Computed values

At the r²SCAN level, Hf3ZrO8 (Amm2) (+2% biaxial strain in the (001) plane) shows an energy relative to the unstrained structure of 16.18 meV/atom and an average in-plane normal stress (+ tensile, − compressive) of 11.30 GPa.

At the HISS level, ordered MnSn0.5Ge0.5 (I4mm, #107) ((001) plane strained biaxially by +3%, remaining dimensions unchanged) (remark: doubtful: the cells may be in different spin or electronic states, so their differences needn't come from the stated change) shows a density of states N(E) averaged over approximately E_F ± 0.2 eV of 0.169 states/eV per atom, an average electron speed at the Fermi level of 3.321 10⁵ m/s, an energy relative to the unstrained structure of -10.71 meV/atom and an average in-plane normal stress (+ tensile, − compressive) of 6.188 GPa.

According to HSE06, RhCuF6 (Cm, #8) (remark: doubtful: it includes the strain energy of another functional's geometry) has a heat of formation of -1.6 eV per atom.

At the LDA level, Zn4AtI7 (Cm, #8) (remark: doubtful) shows a conduction-band effective mass of 0.33 m_0.